First-principles data

We ran r²SCAN+rVV10 on C7H12N4O3S (P21) and found that its formation energy is -0.35 eV atom⁻¹.
When K₂PuOs₃O₁₂ (#5) is calculated with DFT (r2SCAN), the plutonium 6d density of states at the Fermi energy per eV per plutonium atom is 0.067, the plutonium 5f density of states at the Fermi energy per eV per plutonium atom is 0.67, the osmium 5d density of states at the Fermi energy per eV per osmium atom is 0.98 and the oxygen 2p density of states at the Fermi energy per eV per oxygen atom is 0.21.
When Sc3In3UTe8 (R-3m) is calculated with r²SCAN+rVV10, the magnetisation μ_0M is 0.058 T and the spin polarisation P(E_F) is 73 %.
We ran DFT (r2SCAN) on Na₄OsO₅ (#79) and found that its valence band effective density of states N_v at 300 K is 2.3e+20 cm⁻³, its energy separation to the next valence band of the same spin is 0.00 eV and its energy offset to the valence-band maximum of the other spin channel is 1.68 eV.